Computed values

Q: What does PET-OMat-S+D3(BJ) (machine-learned potential) give for a neutral H interstitial in GaAl2PAs2 (space group Pm) (24-atom cell, from the pure elements)?
A: The defect formation energy is 1.32 eV.

Q: What does DFT-LDA give for an isolated sheet of ordered Hf₀.₅Zr₀.₅Se₂ (space group C2/m, #12) (2 layers)?
A: The cleavage energy is 0.31 J/m2.

Task: estimate the PET-OMAD-S (machine-learned potential) result for Pb₅SnSe₆ (space group C2/m, #12).
Answer: mean atomic volume 28.1 Å3/atom

Q: What does r2SCAN meta-GGA give for the TaVNbWO₈ (010) surface (space group Imm2, #44) (10.2 Å film) (remark: doubtful: the cell isn't fully relaxed)?
A: The E_surf is 1.17 J/m2.

Task: estimate the DFT (PBEsol) result for Se at the As position (Se_As) (site 3 of 3) in Al₆PAs₃Sb₂ (space group P1, #1) (1 in 9) (remark: doubtful: it includes the strain energy of another functional's geometry).
Answer: ΔE_sub 0.29 eV

Task: estimate the SCAN result for the (11-20) surface of HgCdSTe (space group P3m1) (4.4 Å film) (remark: doubtful: it includes the strain energy of another functional's geometry).
Answer: E_surf 0.14 J/m2

Q: What does DFT (PBEsol) give for the (101) facet of W₂B (ditungsten boride) (space group I4/mcm, #140) (7.2 Å film)?
A: The electron work function is 4.39 eV.

Task: estimate the HSE06 hybrid DFT result for an isolated sheet of SnGeSSe₃.
Answer: theoretical largest Eg near the Fermi energy 0.961 eV and theoretical electronic gap between occupied and empty levels 0.961 eV

Q: What does DFT (PBEsol) give for the (11-20) surface of ScAgS2 (space group R3m) (7.4 Å film)?
A: The electron affinity (EA) is 4.03 eV.

Task: estimate the DFT (PBEsol) result for InGa₃Al₂P₂As₄ (space group P1, #1).
Answer: hole effective mass (harmonic mean over directions) 0.162 m_e and mixing energy relative to In₂AlPAs₂ and Ga₂AlPAs₂ in the Cm structure 5.957 meV per atom

Q: What does SevenNet-0 (machine-learned potential) give for a neutral Sn antisite on the Se site (Sn_Se) (next to 3 Pt) in SnPtS₂Se₂ (space group P3m1, #156) (24-atom cell, from the pure elements) (remark: doubtful: it includes the strain energy of another functional's geometry)?
A: The defect formation energy is -0.19 eV.

Task: estimate the PBEsol+D3(BJ) result for the chalcopyrite silver indium sulfide (110) surface (6.2 Å film).
Answer: E_vac − E_VBM 5.90 eV

Q: What does DFT (PBEsol) give for Li at the Pd position (Li_Pd) in Ag₂PdO₂ (space group C2/m, #12) (1 in 7) (remark: doubtful: it includes the strain energy of another functional's geometry)?
A: The ΔE_sub is -2.16 eV.

Task: estimate the DFT (PBE) result for As at the Ge position (As_Ge) in zinc-blende Sn₀.₅Ge₀.₅ (12.5% As).
Answer: a-axis lattice constant 6.237 Å, mean dopant–neighbour distance over the 4 closest atoms 2.755 Å and relative change in mean atomic volume 1.537 %

Task: estimate the DFT (PBEsol) result for Pb at the Al position (Pb_Al) (next to 3 As and 1 P) in ordered AlP₀.₅As₀.₅ (space group R3m, #160) (under +0.5% of biaxial strain in the (0001) plane ({111} on the underlying cubic axes), 1 in 14).
Answer: a-axis lattice constant 3.961 Å, lattice constant c 19.59 Å, mean dopant–neighbour distance over the 4 closest atoms 2.706 Å and relative change in mean atomic volume 1.582 %

Task: estimate the DFT (PBE) result for Sb at the Ge position (Sb_Ge) in Si₂GeO₆ (space group C2, #5) (1 in 4).
Answer: a-axis lattice constant 9.063 Å, lattice parameter b 4.992 Å, lattice constant c 5.615 Å, mean dopant–neighbour distance over the 4 closest atoms 1.986 Å and relative change in mean atomic volume 3.381 %

Q: What does HSE06 hybrid DFT give for a sheet of WMo3O12 (space group Amm2) (2 layers)?
A: The theoretical Eg is 0.77 eV.

Task: estimate the revPBE result for Sr₂TiSnO₆ (space group Fm3̄m, #225).
Answer: ΔHf -2.66 eV atom⁻¹

Task: estimate the PBE+D3 result for the LiNbO3-type zinc metagermanate (112̄0) surface (space group R3c, #161) (7.6 Å film) (remark: doubtful: it includes the strain energy of another functional's geometry).
Answer: E_surf 1.26 J/m2

Task: estimate the DFT (PBE) result for the wurtzite aluminum phosphide (101̄0) surface (6.7 Å film).
Answer: E_surf 0.77 J/m2

Task: estimate the DFT (PBEsol) result for half-Heusler LiMgP.
Answer: mean atomic volume 17.7 Å3/atom

Q: What does DFT (PBEsol) give for the Al₃N₂As (100) surface (space group Imm2, #44) (9.9 Å film)?
A: The theoretical Eg is 1.27 eV.

Task: estimate the DFT (PBE) result for HfZrS₂O₂ (space group Cmmm, #65).
Answer: mean bond length at the S site for 3-fold coordination 2.532 Å

Task: estimate the DFT-LDA result for Nb₄AlC₃ MAX phase.
Answer: density of electronic states g(E) within roughly 0.4 eV on either side of the Fermi level 0.293 states/eV per atom

Task: estimate the DFT (PBE) result for the In₂GaPAs₂ (112̄0) surface (space group P3m1, #156) (6.3 Å film).
Answer: electron affinity (EA) 4.48 eV

Q: What does r2SCAN meta-GGA give for RuPt (space group Pmn21)?
A: The density of electronic states g(E) within roughly 0.2 eV on either side of the Fermi level is 1.171 states/eV per atom.

Q: What does DFT (PBE) give for a neutral Li vacancy in NaLiO (space group P63/mmc) (24-atom cell, from the pure elements)?
A: The defect formation energy is 2.92 eV.

Q: What does DFT (PBE) give for ordered Ta₀.₅Nb₀.₅C (space group Pmm2, #25)?
A: The mean atomic volume is 11.6 Å3/atom.

Q: What does PBE+D3 give for a neutral Ga vacancy (site 2 of 2) in defect chalcopyrite CdGa2S4 (space group I-4) (35-atom cell)?
A: The total spin magnetic moment of the cell is 3 Bohr magnetons and the largest single-site spin moment (m_max) is 0.593 Bohr magnetons.

Task: estimate the DFT (PBEsol) result for the CsCl-type TiZn (110) surface (13.1 Å film).
Answer: electron work function 4.64 eV

Q: What does DFT (PBE) give for the ordered Hf₀.₅Ti₀.₅O₂ (100) surface (space group P4̄2₁m, #113) (7.1 Å film) (remark: doubtful: it includes the strain energy of another functional's geometry)?
A: The E_surf is 1.03 J/m2.

Q: What does PBE+D3(BJ) give for Cs4Hg2Te3S (space group Pm)?
A: The me* is 0.42 m_e.